With HSE06, we obtain for SrCeHg<sub>2</sub> [P4/mmm, No. 123] (remark: doubtful: it includes the strain energy of another functional's geometry) a mixing enthalpy with respect to Pm-3m CeHg and Pm-3m SrHg of -11.5 meV/atom.